Calculated properties

La<sub>2</sub>BiAsO<sub>4</sub>Te<sub>2</sub> (Amm2) by DFT-PBEsol => density 7.415 g/cm³, mean distance to the nearest neighbour 2.393 Å, lattice constant a 5.596 Å, lattice constant b 5.597 Å, lattice constant c 12.60 Å, mean distance from the As site to its 4 nearest neighbours 2.013 Å